First-principles data

| compound | space group | system | method | remark | result |
|---|---|---|---|---|---|
| Cs18Ti4O17 | P21/c | interstitial O | r²SCAN | may include the filling of a band | binding energy Eb of one inserted O atom 0.45 eV |
| NaMo3O2N2 | P21/m | (20-1) surface | GGA-PBEsol | perhaps lowered by a distortion | specific surface energy 2.03 J m⁻² |
| MgSc3N | #221 | (3 1 0) facet | r²SCAN+rVV10 | - | specific surface energy 1.70 J m⁻² |
| Al2In2CuF15 | #2 | (1 1 -2) facet | HSE06, as a correction to r²SCAN+rVV10 | - | HSE06 depth of the valence band maximum below the vacuum level 12.07 eV; electron affinity χ of the lowest-energy surface calculated with HSE06 8.33 eV |